Calculated properties

monoclinic ordered In0.2Al0.8As0.6Sb0.4 (010) surface (space group Cm, no. 8), 4.2-Å-thick slab; MS-B86bl; E_vac − E_CBM: 3.49 eV